Computed values

[DFT-r2SCAN] tetragonal Ga3Pt4SnSr2 (P-4m2, No. 115): density of states within about 0.4 eV of the Fermi energy = 0.457 states/eV per atom
[SG4] cubic In2OSc6 (Fm-3m, No. 225), (111)-oriented surface, film 20.5 angstroms in thickness (remark: doubtful: it includes the strain energy of another functional's geometry): surface energy per unit area = 1.42 J/m2
[r2SCAN+SOC] tetragonal In4PdPtZr2 (P4/mmm, No. 123): density of states within about 0.4 eV of the Fermi energy = 0.424 states/eV per atom
[mBEEF] monoclinic LaRuSi2 (P2_1/m, No. 11), Y-on-La substitution, sublattice concentration 1/8 (remark: doubtful: it includes the strain energy of another functional's geometry): substitutional energy = -0.08 eV
[DFT-HSE06] Au4InSi (P-1), (100) surface, 4.5 Å film (remark: doubtful: it includes the strain energy of another functional's geometry): surface energy per unit area = 0.65 J/m2
[RPA@r2SCAN] hexagonal BGa5N6 (P-62m, No. 189): formation energy = -0.28 eV per atom
[DFT-PBEsol] monoclinic FeP4Ru (P2/m, No. 10): Debye temperature ΘD from the average sound velocity = 712.6 K
[DFT-HSE06] hexagonal N2SSbTi4 (P-6m2, No. 187), (11-20)-oriented surface, film 7.9 angstroms in thickness: density of states within about 0.2 eV of the Fermi energy = 0.331 states/eV per atom